| crystal | symmetry | theory | remark | result |
|---|---|---|---|---|
| Zn3BeS4 | I-42m | SG4 | - | static dielectric constant κ 8.7 |
| InCu4Co | F-43m | r²SCAN | not the ground state; doubtful | cell volume per atom 13.3 A^3/atom |
| SrNaTeI | R3m | GGA-PBEsol | - | Debye temperature derived from elastic moduli 152.9 K |
| RbKLi2Se2 | P4mm | r2SCAN+D3(BJ) | doubtful: it includes the strain energy of another functional's geometry | ΔH_f -1.42 eV/atom |
| Ni5Ta | F-43m | EAM (force field) | - | cell volume per atom 11.9 A^3/atom |
| ZnMgNa2Cs2O4 | C2 | r²SCAN | - | static dielectric constant κ 10.6 |
| InScMgSi | Pmmm | HSE | - | transverse elastic wave velocity in the polycrystal 2.757 km s⁻¹; Debye temperature derived from elastic moduli 339.9 K |
| Fe5Mn3 | R32 | MS-B86bl | doubtful: it relaxed to a cell whose proportions differ from the given one's by over 8% | ΔH_f 0.19 eV/atom |